Simulation summary

Q: What does r²SCAN+D4 give for SrI2 (space group R-3m)?
A: The electron effective mass is 0.66 m_e.

Q: What does HSE give for monoclinic NaLiMgZrSe4 (space group No. 10)?
A: The electron effective mass is 0.47 m_e.

Q: What does r²SCAN give for LaBi2Sn3O6Br3 (space group Cm)?
A: The electron effective mass is 0.55 m_e.

Q: What does GGA-PBEsol give for rhombohedral MgCd3TeSe3 (space group No. 160)?
A: The electron effective mass is 0.09 m_e.

Task: estimate the optB88-vdW result for monoclinic PtSe2Br2 (space group No. 12) (remark: doubtful).
Answer: electron effective mass 1.28 m_e

Task: estimate the rVV10 result for an atomically thin sheet of orthorhombic WSSe (space group No. 62) (layer number N = 1).
Answer: electron effective mass 0.34 m_e

Q: What does TASK give for orthorhombic Cu2CdHfS4 (space group No. 42)?
A: The electron effective mass is 0.70 m_e.

Q: What does mTASK give for monoclinic Sr2CaIn2As4 (space group No. 12)?
A: The electron effective mass is 0.29 m_e.